Simulation summary

compound; space group; system; method; result
Sn2GeSi7C2; Cm; -; DFT-PBEsol; electronic DOS in a window of about ±0.4 eV centered on the Fermi energy 0.188 states/eV per atom
CdZnSeTe; P3m1; neutral antisite cadmium on the tellurium sublattice (Cd_Te), 36-atom supercell; PBE+D3(BJ); largest single-site spin moment (m_max) 0.000 Bohr magnetons
TiAu4; C2/m; molybdenum dopant on a titanium site (Mo_Ti), substituted fraction x = 1/6; DFT-PBE; "electronic DOS in a window of about ±0.4 eV centered on the Fermi energy 0.598 states/eV per atom; spin polarization near EF 21.84 %; net magnetic moment of the simulation cell (spin only) 2.868 Bohr magnetons; largest single-site spin moment (m_max) 1.692 Bohr magnetons"
GeSi3; Pmn21; (100) face, hydrogen-terminated film, 3.9 Å thick; DFT-r2SCAN; VBM depth below vacuum 5.76 eV
CoNiB2; Pmn21; (100) surface, 8.9 Å film; DFT (LDA); work function 5.59 eV
LiCu2VS4; P-42m; -; GW (G0W0@PBE); calculated Eg 2.24 eV
WMoS2Se2; P-6m2; neutral antisite selenium on the molybdenum sublattice (Se_Mo), vs. pure elements, 24 atoms/cell; rev-vdW-DF2; ΔEf 5.40 eV
L10 iron platinum; P4/mmm; (110) face, film 7.6 angstroms in thickness; DFT-PBEsol; "mean nearest-neighbour (NN) spacing 2.615 Å; extent of the slab's atomic coordinates along the surface normal 5.649 Å; minimum atomic pair distance r_min 2.613 Å"